[RPBE on rescaled rev-vdW-DF2 geometries] single As-for-Co substitution 3.0 Å under the mixed Co–Si termination of CoSi(100) (remark: the same calculation in rev-vdW-DF2 missed its lab check on pure metals; the clean slab may be magnetic; metastable, as a structure with a displaced host atom lies over 1 eV lower): substitution energy (As taken from gaseous AsH3 minus 3/2 H2, Co returned to ferromagnetic solid Co) = 3.18 eV
[rev-vdW-DF2] Ru(0001) with one Ru atom 4.2 Å below the surface replaced by Zr (remark: this method missed its lab check on pure metals): substitution energy (Zr taken from solid Zr, Ru returned to solid Ru) = -0.24 eV
[r2SCAN+rVV10 on rescaled rev-vdW-DF2 geometries] one In atom replacing one Si atom 5.1 Å under the Si-terminated (011) face of PtSi, axes b < a < c (remark: the same calculation in rev-vdW-DF2 missed its lab check on pure metals): substitution energy (In taken from gaseous InH3 minus 3/2 H2, Si returned to solid Si) = -1.51 eV
[RPBE on rescaled rev-vdW-DF2 geometries] substitutional Si at the Ni site 3.8 Å below the surface of Si-terminated NiSi2(111) (remark: the same calculation in rev-vdW-DF2 missed its lab check on pure metals): substitution energy (Si taken from solid Si, Ni returned to ferromagnetic solid Ni) = 2.81 eV
[rev-vdW-DF2] Ir in place of one Sc atom 4.9 Å below the Al/Sc-terminated Al3Sc(111) surface (remark: this method missed its lab check on pure metals): substitution energy (Ir taken from solid Ir, Sc returned to solid Sc) = 1.39 eV
[r2SCAN+rVV10 on rescaled rev-vdW-DF2 geometries] Pt substituting for one Si atom at a depth of 0.5 Å in Si/Ti-terminated C54-TiSi2(131), axes a < b < c (remark: the same calculation in rev-vdW-DF2 missed its lab check on pure metals): substitution energy (Pt taken from solid Pt, Si returned to solid Si) = -0.49 eV, segregation energy (from the like site 4.6 Å deep, negative if this site is favored) = -1.30 eV
[RPBE on rescaled rev-vdW-DF2 geometries] Sn in place of one Ni atom in the top plane of the ferromagnetic Ni(111) surface (remark: the same calculation in rev-vdW-DF2 missed its lab check on pure metals): substitution energy (Sn taken from solid α-Sn, Ni returned to ferromagnetic solid Ni) = -1.39 eV, segregation energy (from the like site 4.0 Å deep, negative if this site is favored) = -1.45 eV
[r2SCAN+rVV10 on rescaled rev-vdW-DF2 geometries] single Cu-for-Ni substitution 3.3 Å under the mixed Ni–Si termination of NiSi(010), axes b < a < c (remark: the same calculation in rev-vdW-DF2 missed its lab check on pure metals): substitution energy (Cu taken from solid Cu, Ni returned to ferromagnetic solid Ni) = 1.28 eV, segregation energy (from the like site 5.0 Å deep, negative if this site is favored) = -0.03 eV
[BEEF-vdW on rescaled rev-vdW-DF2 geometries] Mo(100) with one Mo atom 3.0 Å below the surface replaced by Cl (remark: the same calculation in rev-vdW-DF2 missed its lab check on pure metals): substitution energy (Cl taken from gaseous HCl minus ½ H2, Mo returned to solid Mo) = 3.69 eV, segregation energy (from the like site 4.6 Å deep, negative if this site is favored) = -0.69 eV
[RPBE on rescaled rev-vdW-DF2 geometries] S_Ni defect 0.2 Å beneath the Al/Ni-terminated (110) surface of NiAl, S relaxes off the site (remark: the same calculation in rev-vdW-DF2 missed its lab check on pure metals): substitution energy (S taken from gaseous H2S minus H2, Ni returned to ferromagnetic solid Ni) = -0.28 eV, segregation energy (from the like site 4.2 Å deep, negative if this site is favored) = -3.17 eV
[r2SCAN+rVV10 on rescaled rev-vdW-DF2 geometries] N_W in WSi2(112) (tetragonal, Si-terminated, site depth 1.2 Å), N relaxes off the site (remark: the same calculation in rev-vdW-DF2 missed its lab check on pure metals): substitution energy (N taken from gaseous NH3 minus 3/2 H2, W returned to solid W) = 2.59 eV, segregation energy (from the like site 5.1 Å deep, negative if this site is favored) = -2.17 eV
[r²SCAN] Ni-site Al in amorphous Zr61Ni39, mean over sites (remark: not checked against measurements; a learned potential made the glass; only 2 sites gave a value): substitution energy (against bulk Al and bulk Ni) = -0.13 eV